First-principles data

Ba₂Mn₂FeCoP₄ (#21) | DFT-r2SCAN (remark: doubtful: the cells may be in different spin or electronic states, so their differences needn't come from the stated change) | density of states N(E) averaged over approximately EF ± 0.4 eV 0.769 states/eV per atom | highest Γ-point phonon frequency of the simulation cell 430.7 cm^-1 | mixing energy relative to BaMnCoP₂ and BaMnFeP₂ in the I4̄m2 structure 94.25 meV per atom
indium tin telluride InSn₂Te₃ (#12) | TM | density of states N(E) averaged over approximately EF ± 0.4 eV 0.367 states/eV per atom
Au₃PO₄ (#164) | r2SCAN+D3(BJ) | density of states N(E) averaged over approximately EF ± 0.4 eV 0.506 states/eV per atom
ordered Hf₀.₇₅Zr₀.₂₅RuSb (#215) | DFT-PBEsol | density of states N(E) averaged over approximately EF ± 0.4 eV 1.041 states/eV per atom | Voigt–Reuss–Hill shear modulus 51.47 GPa | Hill-averaged Young's modulus 139.0 GPa | highest Γ-point phonon frequency of the simulation cell 206.9 cm^-1 | mixing energy relative to HfRuSb and ZrRuSb in the F4̄3m structure -0.361 meV per atom | Hill-averaged Poisson ratio 0.350
CsCl-type LaIn (#221) | DFT (LDA) | density of states N(E) averaged over approximately EF ± 0.4 eV 0.756 states/eV per atom
FrLiCuPo₂ (#119) | DFT-HSE06 | density of states N(E) averaged over approximately EF ± 0.4 eV 0.356 states/eV per atom
zirconium hafnium niobium nitride Zr₃Hf₂NbN₆ (#156), fixed Zr₃Ti₂NbN₆ cell | DFT-r2SCAN | density of states N(E) averaged over approximately EF ± 0.4 eV 0.309 states/eV per atom
Mg₂B₂C (#12) | MS1 (remark: doubtful) | density of states N(E) averaged over approximately EF ± 0.4 eV 0.143 states/eV per atom
Fe-Rh-In compound FeRh₂In (#166) | WC (remark: not the ground state) | density of states N(E) averaged over approximately EF ± 0.4 eV 0.908 states/eV per atom | highest spin moment of any atom 3.288 μB
cadmium tantalum boride CdTa₃B₈ (#191) | DFT-PBEsol | density of states N(E) averaged over approximately EF ± 0.4 eV 0.259 states/eV per atom
MgHg5SSe5 (Cm) | DFT (LDA) | density of states N(E) averaged over approximately EF ± 0.4 eV 0.107 states/eV per atom
titanium zinc nitride Ti₃ZnN₂ (#194) | DFT-HSE06 | density of states N(E) averaged over approximately EF ± 0.4 eV 0.341 states/eV per atom